Simulation summary

| Crystal | Symmetry | Method | Result |
|---|---|---|---|
| AgGeF5 | C2/c | r2SCAN | distance to the next valence band 0.00 eV |
| rhombohedral Re6Eu2S11 | R-3c | HSE06 | calculated least direct gap 2.18 eV; calculated band gap with spin-orbit coupling 1.76 eV |
| hexagonal Ga6Mg5 | P6_3/mcm | r2SCAN | width of hyperbolic range 0.00 eV; mean interband ε2 from 800 to 2500 nm 49 |
| monoclinic RbC6HO4Cl2·2H2O | P2_1/c | HSE06 | calculated band gap 2.0 eV |